According to GGA-PBEsol, Sr2Ga2Al2TeS7 (Cm) (remark: without LO-TO splitting) has a top optical phonon of 457 cm⁻¹.
At the LDA level, CdZn3S2Te2 (Pm) shows a computed band gap of 0.45 eV.
At the PET-OMAD-S (machine-learned potential) level, ordered InP<sub>0.875</sub>As<sub>0.125</sub> (R3m) shows an energy of formation of -0.20 eV per atom.
At the GGA-PBEsol level, Sc<sub>2</sub>HfGa intermetallic (P4/mmm) shows an energy of formation of -0.32 eV per atom.
At the r²SCAN level, HfZrSi (P63/mmc) shows a resistivity at 300 K of 33.8 μΩ cm.
At the GGA-PBEsol level, the hafnium ruthenium arsenide HfRu<sub>2</sub>As<sub>2</sub> (I4/mmm) (using the HfRu<sub>2</sub>P<sub>2</sub> cell parameters) shows a density of states within about 0.2 eV of the Fermi level of 0.336 states/eV per atom.
According to RS-DDH, Rb4HICl2 (Cmmm) has a computed band gap of 6.60 eV.
At the GGA-PBEsol level, Ba<sub>2</sub>GaSbO<sub>6</sub> (Fm-3m) shows a bulk modulus of 153 GPa.
According to GGA-PBEsol, Ti<sub>2</sub>N<sub>2</sub>O (I4/mmm) has a computed smallest direct gap of 0.938 eV.
According to r²SCAN, ZnScAlSe<sub>3</sub>Te (P1) has a static permittivity of 9.5.
According to r2SCANh, the lead selenide PbSe (P3m1) has a computed smallest direct gap of 1.865 eV. Experimentally, PbSe (rocksalt, Fm-3m) has a smallest direct gap of 0.29 eV (300 K).
According to GGA-PBEsol, Ba<sub>2</sub>HgO<sub>2</sub>Br<sub>2</sub> (C2/m) has a lowest optical phonon at the zone centre (negative if imaginary) of 61.28 cm⁻¹, a mean electronic relative permittivity of 4.028 and a long-wavelength refractive index (mean over directions) of 2.007.
At the r²SCAN level, Zr<sub>2</sub>Au<sub>3</sub> intermetallic (P4/nmm) (remark: without LO-TO splitting) shows a top optical phonon of 219 cm⁻¹.
According to GGA-PBEsol, Nb<sub>4</sub>B<sub>2</sub>SnAs (P-6m2) has a resistivity at 300 K of 25.3 μΩ cm.
At the mBEEF level, GaAlP2 (I-42d) shows a volume of 20.4 Å³ per atom.
At the GGA-PBEsol level, the europium silver gallium germanide EuAg<sub>2</sub>GaGe (I4mm) shows a volume of 20.0 Å³ per atom.